DFT results

HSE06 on r2SCAN geometries run on amorphous indium gallium zinc oxide with an atomic ratio of In:Ga:Zn = 1:4:1, Ga atom (bonded to 5 O; 3.75 Å from the defect) at an O vacancy (charge 0; the missing O was bonded to 2 Ga and 1 Zn; nearest metals Zn at 1.3 Å, Ga at 1.5 Å, Ga at 2.9 Å, Ga at 3.2 Å and Ga at 3.3 Å) (remark: such values missed their lab check; a learned potential made the glass) finished: ⁷¹Ga quadrupole coupling constant (C_Q) = 11.5 MHz
HSE06 on r2SCAN geometries run on amorphous gallium zinc oxide with an atomic Ga:Zn ratio of 1:1, Ga atom (bonded to 5 O; 2.76 Å from the defect) at interstitial H (charge +1; as a hydroxyl; nearest metals Ga at 2.3 Å, Zn at 2.4 Å, Zn at 2.5 Å, Ga at 2.7 Å and Ga at 2.8 Å) (remark: such values missed their lab check; a learned potential made the glass) finished: ⁷¹Ga quadrupole coupling constant (C_Q) = -20.8 MHz